Simulation summary

ωB97M-V/SMD//B3LYP-D4 gives the second transition state in the aqueous cleavage of the Si-N bond of Si(SiH3)2(NH2)-NHSiH3 (a cluster model of silicon-rich nitride) by HF with H3O⁺ (3 further explicit waters, etchant at 1 mol/L, its parts already together, associative path; at this point: H transfer) a Si-N Wiberg bond order (bond to the leaving group) of 0.69, an intrinsic atomic orbital charge on the central Si of 0.94 e and an intrinsic atomic orbital charge on the leaving N of -1.03 e. ωB97M-V/SMD//B3LYP-D4 predicts that the SiBN model cluster SiF3-NHBH2 at the second transition state of its silicon–nitrogen bond scission by HF in aqueous medium (3 further explicit waters, etchant at 1 mol/L, associative path; at this point: 2 H transfers) has a Si-N Wiberg bond order (bond to the leaving group) of 0.55, an intrinsic atomic orbital charge on the central Si of 2.05 e and an intrinsic atomic orbital charge on the leaving N of -0.91 e.